Computed values

With PBEsol on HSE06 geometries, we obtain for the point defect Au_{Ge} in alpha-germanium (at the measured lattice, charge 0, spin 1/2, about Cs symmetry, nucleus: Ge with 4 Ge at 2.44 to 2.45 Å, 2.44 Å from the atom with the most spin, mean of 2 alike) (remark: sensitive to the k-mesh; rough, as it's sensitive to the k-mesh; the isotropic part lacks core polarization) an isotropic ⁷³Ge hyperfine coupling a of -6.76 MHz and an axial ⁷³Ge hyperfine coupling b (A∥ = a + 2b) of -1.97 MHz.